Calculated properties

Formula  Space group  System  Functional  Remark  Substitution energy E_sub [eV]
Hf2PbC  P63/mmc  P substituting for C, 1 in 8  optB86b-vdW  doubtful: it includes the strain energy of another functional's geometry  0.58
Cu₂CdSnS₂Se₂  Fmm2  Bi replacing Se, 1-in-8 replacement  r2SCAN  -  1.93
MgMoN₂  P6₃/mmc  Zr replacing Mo, 1-in-8 replacement  HSE06  doubtful: it includes the strain energy of another functional's geometry  0.15
Sr₂OsO₆  P3̄  Sc replacing Sr, 1-in-6 replacement  r2SCAN  -  -0.95
KBS₂  R3̄c  Cs replacing K, 1-in-6 replacement  PBEsol  -  -0.03
Ag2HgI4  I-42m  Zn substituting for Hg, 1 in 8  HSE06  -  -0.96
Fe₆Si  R3̄m  Co replacing Fe (next to 8 Fe), 1-in-24 replacement  PET-OMat-S (machine-learned potential)  -  0.10
β-PdCu  -  Nb replacing Pd, 1-in-16 replacement  r2SCAN  -  -0.06
Sc₃CuZn₃Si₂  P31m  Sn replacing Si, 1-in-6 replacement  HSE06  -  0.75
Ti₃Si₅C₈  Cm  P replacing Si (site 5 of 5), 1-in-10 replacement  r2SCAN  -  1.00
ordered InP₀.₂₅As₀.₅Sb₀.₂₅  P4̄m2  C replacing P, 1-in-4 replacement  PBEsol+D3(BJ)  doubtful: it includes the strain energy of another functional's geometry  3.06
Ba₂Pt₃CuGe₄  C222  Co replacing Pt (4-fold site), 1-in-9 replacement  HSE06  -  2.45
BaGaBO₃F₂  P6₃/m  Cd replacing Ga, 1-in-6 replacement  OFR2  doubtful: it includes the strain energy of another functional's geometry  4.43
ZrMoSi₄C₆  Pmm2  Hf replacing Zr, 1-in-4 replacement  r2SCAN  -  -0.16
Mg₂SiO₄  P3̄m1  Re replacing Mg (site 1 of 2), 1-in-8 replacement  PBEsol  -  8.28
SrB₂S₄  Cc  Bi replacing S (site 2 of 4), 1-in-24 replacement  r2SCAN  -  3.73